| compound | symmetry | functional | mh* (harmonic average over directions) [m₀] |
|---|---|---|---|
| ordered Cd₀.₂Hg₀.₄Zn₀.₄Te | R3m | DFT-r2SCAN | 0.110 |